hybrid DFT (HSE06) run on NaMgSbCl6 (space group P-31c, No. 163) finished: calculated minimum direct energy gap = 4.35 eV, calculated energy gap including spin-orbit interaction = 4.11 eV, calculated smallest direct gap including spin–orbit coupling (SOC) = 4.21 eV
r2SCAN+U run on Fe5V14O32 (space group P1) finished: E_f = -2.26 eV per atom
DFT (r2SCAN) run on TiFeCo6 (space group P4/mmm) finished: titanium 3d occupation number per atom = 3.0, titanium 3d band centre (filled states only, Fermi level at zero) = -2.69 eV, iron 3d occupation number per atom = 6.7, iron 3d band centre (filled states only, Fermi level at zero) = -3.11 eV, cobalt 3d occupation number per atom = 7.8, cobalt 3d band centre (filled states only, Fermi level at zero) = -2.65 eV
r2SCAN+rVV10 run on Ba2Ca2BiSbS (space group I4mm, No. 107) finished: CBM effective mass = 0.26 m₀
hybrid DFT (HSE06) run on strontium yttrium ruthenate (space group Fm-3m, No. 225) finished: calculated minimum direct energy gap = 2.41 eV
DFT (r2SCAN) run on Ti6WZn5 (space group Cmmm, No. 65) finished: electric field gradient V_zz at W = 3.80 ×10²¹ V/m², EFG asymmetry parameter η at the W site = 0.39
r2SCAN+U+rVV10 run on CuPdCl4 (space group C2/m) finished: d_NN(Cu–Cl) = 2.26 Å, d_NN(Pd–Cl) = 2.30 Å
DFT (r2SCAN) run on CoNi3Al4 (space group P4/mmm, No. 123) finished: Weiss temperature = 166 K